DFT results

| formula | space group | method | DOS(EF) [per eV per atom] |
|---|---|---|---|
| La6SbAs5 | C2/m | r²SCAN+rVV10 | 0.029 |
| SnAgGe2Se4 | Fmm2, No. 42 | r2SCAN | 0.31 |
| CoTi3N | Cmcm, No. 63 | r2SCAN | 0.43 |
| Sn5Ga2Ba5 | C2/m, No. 12 | r2SCAN | 0.37 |